Calculated properties

AM05 run on GaScAl2N4 [Cm] (remark: doubtful: it includes the strain energy of another functional's geometry) finished: E_mix (ref. GaAl3N4 and GaSc3N4, both C2/m) = 38.45 meV atom⁻¹